orthorhombic Ba2CeMnS5 [Cmc21] by r2SCAN+rVV10 => distance to the next valence band of its spin 0.00 eV
RbFeF4 [P4/mmm] by r2SCAN+U => distance to the next valence band of its spin 0.85 eV
rhombohedral Ho6NpO12 [R-3] by r2SCAN => distance to the next valence band of its spin 0.36 eV, distance to the valence top of the other spin 0.38 eV
cubic Sr2FeOsO6 [Fm-3m] by r2SCAN+U => distance to the next valence band of its spin 0.58 eV